compound  theory  remark  migration barrier of the Al vacancy (along [1-10]) [eV]  migration barrier of the Al vacancy (along [11-2]) [eV]  migration barrier of the Al self-interstitial (along [1-10]) [eV]  migration barrier of the Al self-interstitial (along [11-2]) [eV]
Al self-diffusion along the Σ3 (111)[1-10] symmetric tilt grain boundary in fcc Al  RPBE  the same calculation in r2SCAN missed its lab check  0.56  0.56  0.10  0.10